First-principles data

Formula	Space group	Theory	Remark	ΔH_mix relative to Zr3TiTe8 (R-3m) and Sn3TiTe8 (R-3m) [meV per atom]
TiSn2ZrTe8	C2/m, monoclinic	PET-MAD-S 1.6 (machine-learned potential)	doubtful: it includes the strain energy of another functional's geometry	15.14